{"formula": "orthorhombic calcium chromium boride (CaCr₂B₆)", "sg": "Immm, no. 71", "xc": "GGA-PBEsol", "density of states within about 0.4 eV of the Fermi energy [states/eV per atom]": 0.426}
{"formula": "orthorhombic V-Mo compound V₃Mo", "sg": "Cmcm, no. 63", "xc": "GGA-PBEsol", "density of states within about 0.2 eV of the Fermi energy [states/eV per atom]": 1.307, "G_VRH [GPa]": 46.71, "E_Hill [GPa]": 130.8, "polycrystalline Poisson's ratio ν (Hill average)": 0.400, "longitudinal sound velocity vl (polycrystalline) [km/s]": 6.046, "transverse sound velocity vt of the polycrystalline aggregate [km/s]": 2.470}
{"formula": "α-SnO", "sg": "P4/nmm", "xc": "r2SCAN+D3(BJ)", "a [Å]": 3.800, "cell length c [Å]": 4.769, "ρ [g/cm^3]": 6.497, "mean NN distance [Å]": 2.221, "average distance from Sn to its 4 nearest neighbors [Å]": 2.221, "lab value": "a = 3.81, c = 4.82 Å (B10 type), density = 6.45 g/cm³ (tetragonal, 298 K)"}
{"formula": "hexagonal V₄SnC₂Se", "sg": "P6̄m2, no. 187", "case": "B atom occupying a C lattice site (B_C), 1 of 8 replaced", "xc": "HSE12", "density of states within about 0.4 eV of the Fermi energy [states/eV per atom]": 0.281}